Computed values

Q: What does r²SCAN give for Li2PtF6 (lithium hexafluoroplatinate(IV)) (P4_2/mnm)?
A: The square root of the c-axis mean-square displacement (MSD) of Li at 298 K is 0.110 Å, the rms thermal displacement of Li atoms normal to the c axis at 298 K is 0.130 Å, the square root of the c-axis mean-square displacement (MSD) of Pt at 298 K is 0.073 Å, the rms thermal displacement of Pt atoms normal to the c axis at 298 K is 0.079 Å, the square root of the c-axis mean-square displacement (MSD) of F at 298 K is 0.099 Å and the rms thermal displacement of F atoms normal to the c axis at 298 K is 0.118 Å.

Task: estimate the r2SCAN+rVV10 result for PaS8Sc3Tl3 (R-3m).
Answer: square root of the c-axis mean-square displacement (MSD) of Tl at 298 K 0.156 Å, rms thermal displacement of Tl atoms normal to the c axis at 298 K 0.160 Å, square root of the c-axis mean-square displacement (MSD) of Sc at 298 K 0.110 Å, rms thermal displacement of Sc atoms normal to the c axis at 298 K 0.087 Å, square root of the c-axis mean-square displacement (MSD) of Pa at 298 K 0.120 Å and rms thermal displacement of Pa atoms normal to the c axis at 298 K 0.079 Å

Q: What does r2SCAN+rVV10 give for Cu2HgSe4Sn (Pmn2_1)?
A: The Cu a-axis RMS displacement at 298 K is 0.143 Å, the RMS atomic displacement (Cu, b axis, 298 K) is 0.149 Å, the square root of the c-axis mean-square displacement (MSD) of Cu at 298 K is 0.140 Å, the Hg a-axis RMS displacement at 298 K is 0.168 Å, the RMS atomic displacement (Hg, b axis, 298 K) is 0.161 Å and the square root of the c-axis mean-square displacement (MSD) of Hg at 298 K is 0.153 Å.

Q: What does r²SCAN give for O5Sb2Sr2 (Pnma)?
A: The Sr a-axis RMS displacement at 298 K is 0.110 Å, the RMS atomic displacement (Sr, b axis, 298 K) is 0.085 Å, the square root of the c-axis mean-square displacement (MSD) of Sr at 298 K is 0.087 Å, the Sb a-axis RMS displacement at 298 K is 0.095 Å, the RMS atomic displacement (Sb, b axis, 298 K) is 0.091 Å and the square root of the c-axis mean-square displacement (MSD) of Sb at 298 K is 0.087 Å.